DFT results

| Crystal | Space group | Method | Result |
|---|---|---|---|
| LiCoF₆ | R-3 | r²SCAN+U | largest atomic magnetic moment 1.51 Bohr magnetons; μ_0M 0.00 T; ferromagnetic stabilization energy relative to the lowest competing magnetic order -1 meV per magnetic atom |
| NaW2O6 | Cmcm | r2SCAN | volume per atom 12.5 Å^3/atom |
| ScMnCo₂ | Fm-3m | r2SCAN | largest atomic magnetic moment 3.24 Bohr magnetons; μ_0M 0.98 T; Fermi-level spin polarization magnitude 42 %; ferromagnetic stabilization energy relative to the lowest competing magnetic order 72 meV per magnetic atom |
| trigonal Li₂ZrF₆ | - | HSE06 | formation enthalpy -3.58 eV/atom |